Calculated properties

Sc3AlO (P6_3/mmc) by r2SCAN => site moments (Sc) 0.17 μB, site moments (Al) -0.04 μB
Sc3MnRh4 (R-3m) by r2SCAN => site moments (Mn) 4.07 μB
GdFe2Si2 (I4/mmm) by r2SCAN => site moments (Gd) 7.08 μB, site moments (Fe) 2.56 μB, site moments (Si) -0.09 μB
Ac3VN5 (I4/mcm) by r2SCAN => site moments (V) -0.04 μB